| Crystal | System | Method | Remark | Thermochemical threshold E<sub>th</sub>(0 K) [eV] |
|---|---|---|---|---|
| gas-phase dissociative electron attachment e⁻ + Cu(acac)(NMe3) → Cu(NMe3)⁻ (as loosely held pieces) + acac | acac: acetylacetonato | PBE0-D3(BJ)//ωB97X-D3(BJ) | not checked against measurements | 3.25 |